silicon carbide (P6$_3$mc), recoil event initiated on the silicon sublattice, 4H polytype, one of its inequivalent sites, bonded to 4 C, 192-atom supercell, 0 K, PKA direction about 3° from [11$\bar{2}$0] and 37° from pointing at a bonded neighbour, trajectory 0.2 Å off the Si atom 3.1 Å ahead, a single simulation with 56.3 eV given to the recoil by r²SCAN molecular dynamics -> kinetic energy of the struck atom (at 3.44 fs) 50.10 eV, kinetic energy of the struck atom (at 5.2 fs) 43.66 eV, kinetic energy of the struck atom (at 7.71 fs) 35.84 eV, kinetic energy of the struck atom (at 11.21 fs) 18.71 eV, kinetic energy of the struck atom (at 16.75 fs) 9.14 eV, kinetic energy of the struck atom (at 24.91 fs) 5.19 eV
boron nitride, recoil event initiated on the nitrogen sublattice, hexagonal BN structure, atom with 3 B neighbours, 192 atoms at 0 K, lattice from r2SCAN+rVV10, recoil direction [0 -1 1 0.32] (63° from a bond), passing 1.2 Å from the B atom 2.6 Å along the path, one run with a 24.8 eV recoil by r²SCAN molecular dynamics -> kinetic energy of the struck atom (at 2.43 fs) 21.63 eV, kinetic energy of the struck atom (at 3.67 fs) 19.08 eV, kinetic energy of the struck atom (at 5.63 fs) 15.27 eV, kinetic energy of the struck atom (at 7.78 fs) 11.64 eV, kinetic energy of the struck atom (at 12.04 fs) 7.33 eV, kinetic energy of the struck atom (at 17.4 fs) 5.10 eV
aluminum arsenide (F$\bar{4}$3m), recoil event initiated on the aluminum sublattice, individual trajectory, 144-atom cell, T = 0 K, struck atom bound to 4 As atoms and given 24.8 eV of kinetic energy, directed about 3° from [100] and 53° from the direction of a bonding partner, As atom 4.3 Å forward along the recoil axis at a lateral offset of 1.8 Å by r²SCAN molecular dynamics -> kinetic energy of the struck atom (at 3.39 fs) 23.84 eV, kinetic energy of the struck atom (at 5.13 fs) 22.77 eV, kinetic energy of the struck atom (at 7.81 fs) 20.94 eV, kinetic energy of the struck atom (at 10.6 fs) 19.53 eV, kinetic energy of the struck atom (at 16.37 fs) 19.11 eV, kinetic energy of the struck atom (at 24.07 fs) 18.35 eV